Calculated properties

gaseous CHF2CHF, name: 1,2,2-trifluoroethyl radical; binary-encounter-Bethe (BEB) theory on Hartree-Fock orbitals with an ωB97M-V threshold (remark: not checked against measurements); Maxwellian electron-impact ionization rate coefficient at T_e = 2 eV 5.4e-17 m³/s; Maxwellian electron-impact ionization rate coefficient at T_e = 3 eV 4.7e-16 m³/s; Maxwellian electron-impact ionization rate coefficient at T_e = 5 eV 3.7e-15 m³/s; Maxwellian electron-impact ionization rate coefficient at T_e = 10 eV 2.7e-14 m³/s
rutile germanium dioxide, As interstitial defect, most stable configuration on the diffusion path; DFT (PBEsol) (remark: a rival form or path lies close; not checked against measurements); minimum principal component of the elastic dipole tensor, charge state +3, Fermi level at the valence band maximum (positive for expansion) 27.8 eV; intermediate principal component of the defect elastic dipole in charge state +3, Fermi energy at the valence-band maximum, positive for a defect that expands the host 38.2 eV; elastic dipole tensor, max. principal value (q = +3, E_F at VBM, > 0 for expansion) 38.9 eV
a-InGaZnO4 (cooling rate 270 K/ps), O atom (bonded to 3 In; 1.56 Å from the defect) at interstitial H (charge +1; as a hydroxyl; nearest metals Zn at 2.4 Å, In at 2.6 Å, Ga at 2.6 Å, In at 2.8 Å and In at 2.9 Å); DFT (r2SCAN) (remark: not checked against measurements; a learned potential made the glass; without the cell's charged background, about 0.2 eV higher per unit of positive charge; with the core hole its sign may differ); initial-state oxygen 1s core-electron binding energy minus its mean value in the film without defects -0.08 eV; defect-induced initial-state shift in the O 1s binding energy of the same atom 0.52 eV
the reaction Al(N(CH3)2)2* + RhCl(PF3)2* → Al(N(CH3)2)2Cl* + Rh(PF3)2* on Al/Rh-terminated RhAl(110); harmonic transition-state theory on rev-vdW-DF2 (remark: this method missed its lab check on barriers; only an estimate, as no saddle converged; further bonds break past the saddle); log10 k_fwd (s⁻¹ per site, unit coverages) at 200 °C 0.7; log10 k_fwd (s⁻¹ per site, unit coverages) at 300 °C 2.9; log10 k_fwd (s⁻¹ per site, unit coverages) at 400 °C 4.4; log10 of the reverse rate constant in s⁻¹ at 300 °C, per site at unit coverages -5.4